alpha-aluminum(III) oxide (R3̄c), Ca_Al-Si_Al pair, charge -1, spin 1/2, about C1 symmetry, nucleus: Ca with 6 O at 2.06 to 2.29 Å, part of the defect, 3.1 Å from the atom with the most spin; HSE06 hybrid DFT (remark: this charge is never the stable one); calcium-43 NQCC: -4.27 MHz; asymmetry parameter of the electric-field-gradient (EFG) tensor: 0.34; Voronoi atomic spin population ρ: 0.000 electrons